Calculated properties

1. chalcopyrite MgSnSb₂: r²SCAN+rVV10 formation energy -0.19 eV/atom
2. rhombohedral InSn₂As₂ [No. 166]: vdW-DF3-opt2 formation energy -0.11 eV/atom
3. CaZnAlGe2 [P3m1]: r2SCAN meta-GGA formation energy -0.37 eV/atom
4. Ra6YAc(BO3)6 [R-3]: PBE0 formation energy -2.92 eV/atom
5. orthorhombic Os₂GeSi₂ [No. 60]: r2SCAN meta-GGA formation energy -0.28 eV/atom
6. tetragonal RbNaIn₂Te₄ [No. 124]: r²SCAN+rVV10 formation energy -0.81 eV/atom
7. Ag2HgSiTe4 [I-4]: r2SCAN meta-GGA formation energy -0.14 eV/atom
8. tetragonal Ta₂Zn₃Al₁₄Ge [No. 139]: r2SCAN meta-GGA formation energy -0.08 eV/atom